AgMn₂TlTe₄ (space group I4̄2m, No. 121) by DFT-r2SCAN => volume per atom 33 Å^3/atom